Calculated properties

With DFT-LDA, we obtain for the (11-20) surface plane of calcium aluminum silicide (CaAl2Si2) in P-3m1, #164 (8.3 Å thick) (remark: doubtful: it includes the strain energy of another functional's geometry) a surface energy per unit area of 1.0 J/m².
With PET-OMAD-S (machine-learned potential), we obtain for the (010) surface of CuSc in Cmcm (9.9 Å film) a surface energy per unit area of 1.1 J/m².